GeHf2Sb2Si in P-4m2 by GGA-PBEsol → (ρλ)_ab 13.62 10⁻¹⁶ Ω m², ρλ product along [001] 46.23 10⁻¹⁶ Ω m², polycrystalline Poisson's ratio ν (Hill average) 0.198, longitudinal sound velocity v_l (polycrystalline) 4.869 km s⁻¹, transverse acoustic velocity v_T in polycrystalline form 2.987 km s⁻¹, Debye temperature (elastic) 362.9 K
CdHfSc4 in P4/mmm by GGA-PBEsol → (ρλ)_ab 10.28 10⁻¹⁶ Ω m², ρλ product along [001] 26.97 10⁻¹⁶ Ω m², polycrystalline Poisson's ratio ν (Hill average) 0.281, longitudinal sound velocity v_l (polycrystalline) 4.428 km s⁻¹, transverse acoustic velocity v_T in polycrystalline form 2.446 km s⁻¹, Debye temperature (elastic) 288.1 K
AlAuZr in P63mc by GGA-PBEsol → (ρλ)_ab 33.54 10⁻¹⁶ Ω m², ρλ product along [001] 37.64 10⁻¹⁶ Ω m², polycrystalline Poisson's ratio ν (Hill average) 0.263, longitudinal sound velocity v_l (polycrystalline) 4.883 km s⁻¹, transverse acoustic velocity v_T in polycrystalline form 2.771 km s⁻¹, Debye temperature (elastic) 348.0 K
AlHfNb2 in P4/mmm, in the TaNb2Al lattice by GGA-PBEsol → (ρλ)_ab 10.36 10⁻¹⁶ Ω m², ρλ product along [001] 8.977 10⁻¹⁶ Ω m²
AgAuHfZr in P4mm by r²SCAN → (ρλ)_ab 13.20 10⁻¹⁶ Ω m², ρλ product along [001] 17.56 10⁻¹⁶ Ω m²
LaPdTe in P-6m2 by SG4 → (ρλ)_ab 26.87 10⁻¹⁶ Ω m², ρλ product along [001] 8.999 10⁻¹⁶ Ω m²
PW in P63/mmc, initial structure: wurtzite by GGA-PBEsol → (ρλ)_ab 8.535 10⁻¹⁶ Ω m², ρλ product along [001] 6.452 10⁻¹⁶ Ω m², energy difference ΔE with respect to the Pnma phase 733.7 meV/atom
Al3LuPt2 in P6/mmm by GGA-PBEsol → (ρλ)_ab 13.55 10⁻¹⁶ Ω m², ρλ product along [001] 13.59 10⁻¹⁶ Ω m², polycrystalline Poisson's ratio ν (Hill average) 0.277, longitudinal sound velocity v_l (polycrystalline) 4.811 km s⁻¹, transverse acoustic velocity v_T in polycrystalline form 2.672 km s⁻¹, Debye temperature (elastic) 345.6 K
body-centered tetragonal In, +1% [001] uniaxial strain by DFT-LDA → (ρλ)_ab 7.725 10⁻¹⁶ Ω m², ρλ product along [001] 7.329 10⁻¹⁶ Ω m²
PSrY2 in R-3m, in the CaY2P lattice by r²SCAN → (ρλ)_ab 18.68 10⁻¹⁶ Ω m², ρλ product along [001] 75.20 10⁻¹⁶ Ω m²
RhSnTi in P63/mmc by GGA-PBEsol → (ρλ)_ab 19.24 10⁻¹⁶ Ω m², ρλ product along [001] 4.936 10⁻¹⁶ Ω m², polycrystalline Poisson's ratio ν (Hill average) 0.362, longitudinal sound velocity v_l (polycrystalline) 5.108 km s⁻¹, transverse acoustic velocity v_T in polycrystalline form 2.377 km s⁻¹, Debye temperature (elastic) 313.6 K
body-centered cubic Nb, +0.75% [001] uniaxial strain by BLYP → (ρλ)_ab 3.991 10⁻¹⁶ Ω m², ρλ product along [001] 4.026 10⁻¹⁶ Ω m², total energy per atom referenced to zero strain 0.332 meV/atom, uniaxial stress σ (positive in tension) 0.941 GPa
InSZr2 in R3m by r²SCAN → (ρλ)_ab 13.09 10⁻¹⁶ Ω m², ρλ product along [001] 43.22 10⁻¹⁶ Ω m²
delta′-NNb, +1.6% [0001] uniaxial strain by BEEF-vdW → (ρλ)_ab 29.84 10⁻¹⁶ Ω m², ρλ product along [001] 20.64 10⁻¹⁶ Ω m², total energy per atom referenced to zero strain 4.398 meV/atom, uniaxial stress σ (positive in tension) 8.584 GPa
CuPt2Sc in I4/mmm by r²SCAN → (ρλ)_ab 14.38 10⁻¹⁶ Ω m², ρλ product along [001] 11.41 10⁻¹⁶ Ω m²
Cu2NbRu in P4/mmm, in the NbRuIr2 lattice by GGA-PBEsol → (ρλ)_ab 8.824 10⁻¹⁶ Ω m², ρλ product along [001] 19.01 10⁻¹⁶ Ω m²
HfPtAg2 in I4/mmm by r²SCAN → (ρλ)_ab 13.69 10⁻¹⁶ Ω m², ρλ product along [001] 64.69 10⁻¹⁶ Ω m²
MoN in R3m by r²SCAN → (ρλ)_ab 5.534 10⁻¹⁶ Ω m², ρλ product along [001] 41.83 10⁻¹⁶ Ω m²
Al in Fm-3m, -3.6% [111] uniaxial strain by LAK → (ρλ)_ab 5.206 10⁻¹⁶ Ω m², ρλ product along [001] 5.854 10⁻¹⁶ Ω m²
SrLa in P4/nmm by GGA-PBEsol → (ρλ)_ab 14.69 10⁻¹⁶ Ω m², ρλ product along [001] 63.15 10⁻¹⁶ Ω m², polycrystalline Poisson's ratio ν (Hill average) 0.261, longitudinal sound velocity v_l (polycrystalline) 2.699 km s⁻¹, transverse acoustic velocity v_T in polycrystalline form 1.536 km s⁻¹, Debye temperature (elastic) 146.3 K
Ga3Ru2 in I4/mmm by GGA-PBEsol → (ρλ)_ab 11.65 10⁻¹⁶ Ω m², ρλ product along [001] 18.58 10⁻¹⁶ Ω m², polycrystalline Poisson's ratio ν (Hill average) 0.330, longitudinal sound velocity v_l (polycrystalline) 5.377 km s⁻¹, transverse acoustic velocity v_T in polycrystalline form 2.706 km s⁻¹, Debye temperature (elastic) 377.9 K
CaNb2Ru3 in P4/mmm by GGA-PBEsol → (ρλ)_ab 30.57 10⁻¹⁶ Ω m², ρλ product along [001] 33.92 10⁻¹⁶ Ω m², polycrystalline Poisson's ratio ν (Hill average) 0.286, longitudinal sound velocity v_l (polycrystalline) 5.290 km s⁻¹, transverse acoustic velocity v_T in polycrystalline form 2.896 km s⁻¹, Debye temperature (elastic) 375.2 K
ordered MgZr0.5Ti0.5 in P4mm by GGA-PBEsol → (ρλ)_ab 13.71 10⁻¹⁶ Ω m², ρλ product along [001] 31.86 10⁻¹⁶ Ω m²
SiZn2Zr in P4/mmm by r²SCAN → (ρλ)_ab 13.03 10⁻¹⁶ Ω m², ρλ product along [001] 17.09 10⁻¹⁶ Ω m²